compound  space group  system  theory  remark  result
gaseous ZnMe2(PMe3)  -  name: dimethyl(trimethylphosphine)zinc  r2SCAN-D4//ωB97X-D3(BJ)  not checked against measurements  vertical ionization energy 7.75 eV; adiabatic ionization energy 6.93 eV
bare (110) face of tungsten  -  reaction W-[C2H6Si]* + HfCl4 → W-HfCl3* + [C2H6Si]Cl* at a full inhibitor layer of dichlorodimethylsilane (bound by SiMe2Cl2 → SiC2H6* + 2 Cl*; 2.0 per nm²), 1.48 nm² cell  rev-vdW-DF2//r2SCAN+rVV10  not checked against measurements; from a constrained structure, not a true saddle  transition-state energy (relative to the separated reactants) 1.34 eV; activation barrier (from the adsorbed state) 2.28 eV
a-InGaZnO (In:Ga:Zn = 1:3:6)  -  Zn atom (bonded to 4 O; 2.54 Å from the defect) at interstitial H (charge -1; as a hydroxyl; nearest metals Zn at 2.4 Å, Zn at 2.5 Å, Zn at 2.6 Å, Ga at 2.6 Å and Zn at 3.0 Å)  LAK on r2SCAN geometries  such values missed their lab check; a learned potential made the glass; metals trap two of the electrons, and in HSE06 such forms are almost never as stable as charge +1; includes a lasting rearrangement of the glass  quadrupole coupling C_Q of ⁶⁷Zn -22.5 MHz
RhZn  Pm-3m  (111) top surface, current in that plane and perpendicular to [10-1], single crystal with fully diffuse surfaces  r2SCAN + a Boltzmann size-effect model  not checked against measurements; its bulk resistivity comes from a calculation that missed its lab check  thin-film resistivity at 295 K (5 nm thick) 10.6 μΩ cm; thin-film resistivity at 295 K (10 nm thick) 7.71 μΩ cm; thin-film resistivity at 295 K (20 nm thick) 6.08 μΩ cm
TiO2/HfO2 superlattice (rutile phase, (001) stacking)  -  7 and 1 cation planes in turn, stress-free, space group Pmna, the ideal rutile cell's axes a ≤ b, single domain at 0 K and fixed strain  r2SCAN+rVV10 with PBEsol's Born charges and ε∞  this method missed its lab check; undoped rutile TiO2 comes out much too soft  lowest principal static permittivity 147; middle principal static permittivity 157; highest principal static permittivity 259
Si-N cleavage reaction in the SiN_x wet etch by aqueous H3PO4 (model cluster Si(NH2)2F-NHSiH3)  -  1 further explicit water, etchant at 1 mol/L, an alternative to the lowest path found, associative path  ωB97M-V/C-PCM//B3LYP-D4  this method missed its lab check; ωB97M-V's Si-N barriers are far below those from measured etch rates  Gibbs energy barrier at 25 °C (largest rise from the reactants or any minimum reached first) 45.6 kJ/mol
a-InGaZnO (In:Ga:Zn = 10:1:1)  -  In atom (bonded to 6 O; 3.86 Å from the defect) at an O vacancy (charge 0; the missing O was bonded to 3 In; nearest metals In at 1.5 Å, In at 1.9 Å, In at 2.6 Å, In at 3.0 Å and In at 3.5 Å)  r²SCAN  not checked against measurements; a learned potential made the glass; with the core hole its sign may differ  initial-state In 1s binding-energy shift (relative to its element's mean in the defect-free film) -0.22 eV; initial-state In 1s binding-energy shift (relative to the same atom without the defect) 0.15 eV
reaction Sc(N(CH3)2)3(g) + 3 Al(CH3)3(g) → Al3Sc(s) + 3 CH3NCH2(g) + 3 C2H6(g) + 3 CH4(g)  -  -  ωB97M-V with measured sublimation enthalpies and rev-vdW-DF2's formation energy of the solid  this method missed its lab check  reaction enthalpy at 298 K -0.82 eV